Computed values

Compound & Symmetry & Case & measured & Functional & Remark & Result \\
\hline
cubic VSrO$_3$ & - & - & a = 3.842 Å (cubic perovskite, powder X-ray diffraction) & GGA-PBEsol & - & unit cell dimension a 3.816 Å; mass density 5.575 g/cm^3; average nearest-neighbor distance 2.066 Å \\
Ag3Pt3Si2 & Pmmm & on the lattice of Pd3Pt3Si2 & - & GGA-PBEsol & - & average nearest-neighbor distance 2.648 Å; average Ag-site bond length (12 nearest neighbors) 2.723 Å \\
ordered Ga$_{0.5}$Al$_{0.5}$N & Cm & Cm ordering, 44% unlike pairs & - & r²SCAN & doubtful: it includes the strain energy of another functional's geometry & formation energy per atom -1.10 eV per atom \\
CoAl$_5$ intermetallic & R-3c & - & - & EAM (force field) & - & lowest optical phonon frequency at Γ (imaginary shown as negative) 84.30 cm^-1 \\
Bi2TiMoO8 & C2 & - & - & PET-MAD-S 1.6 (machine-learned potential) & without LO-TO splitting & top zone-centre optical mode 822 cm^-1 \\
Tl2SbBr & P-6m2 & - & - & rev-vdW-DF2 & - & atomic volume 42.7 Å^3/atom \\
gallium telluride & - & nanosheet, with the lattice vectors of GaSe & - & GGA-PBE & - & conduction band minimum below the vacuum level 3.68 eV \\
ordered PbHgS$_{1.5}$Se$_{0.5}$ & P3m1 & - & - & GGA-PBE & - & effective mass of electrons 0.13 m₀ \\
iron(II) iodide & P-3m1 & - & - & rev-vdW-DF2 & - & atomic volume 30.0 Å^3/atom \\
copper zinc oxide CuZnO$_2$ & P3m1 & - & - & GGA-PBEsol & - & lowest optical phonon frequency at Γ (imaginary shown as negative) 32.33 cm^-1 \\
Cu2CdZnO4 & P4/mmm & - & - & AM05 & - & mean density of states in a window of roughly ±0.2 eV centred on E$_F$ 0.487 states/eV per atom \\
Hf3Ti3AuAl2 & Amm2 & - & - & RPBE & - & atomic volume 19.5 Å^3/atom \\